Simulation summary

According to rev-vdW-DF2, a 2D sheet of boron monoselenide in R-3m, #166 (1 layer) has a freestanding-film absorptance A(589 nm) of 0.000 % and a freestanding-film absorptance A(193 nm) of 26.96 %.
According to r2SCAN+rVV10, a 2D sheet of ReWS2Se2 in Cm, #8 (2 layers) has a freestanding-film absorptance A(589 nm) of 8.423 % and a freestanding-film absorptance A(193 nm) of 25.49 %.
According to HSEsol, a sheet of WMoSTe3 in P21/m (2 layers) has a freestanding-film absorptance A(589 nm) of 15.79 % and a freestanding-film absorptance A(193 nm) of 23.80 %.
According to DFT (PBEsol), the L-Mg2NF (001) surface (5.0 Å film) has a freestanding-film absorptance A(589 nm) of 0.605 % and a freestanding-film absorptance A(193 nm) of 5.829 %.